Computed values

We ran WC+SOC on RbAuSe [Cmcm, #63] (+4.5% biaxial strain parallel to (001)) and found that its calculated band gap is 1.56 eV.

When Ge$_2$Sb$_2$S$_5$ [Cm, #8] is calculated with DFT-PBEsol (remark: doubtful: the gap is so narrow that the bands may be crossed or inverted), the calculated band gap is 0.06 eV.

When TiO$_2$ [Fd$\bar{3}$m, #227] is calculated with HSEsol, the calculated band gap is 4.82 eV. In the lab, TiO2 (phase not stated) shows a band gap of 3.2 eV (bulk).

When Ag$_3$CuAu$_8$ [C222, #21] is calculated with DFT-r2SCAN, the calculated band gap is 0.00 eV.